Calculations on FeCo4Al3 (space group P4/mmm) with r²SCAN yield a density of states within about 0.2 eV of the Fermi energy of 0.243 states/eV per atom, a degree of spin polarisation around E_F of 40.97 %, a G_VRH of 127.1 GPa, a Young's modulus (Voigt–Reuss–Hill average) of 312.3 GPa, a single-crystal elastic constant C11 of 328.4 GPa and a single-crystal elastic constant C12 of 119.2 GPa. With HSE06, we obtain for ZnZrF6 (space group R-3) a computed lowest direct band-gap energy E_dir of 8.664 eV.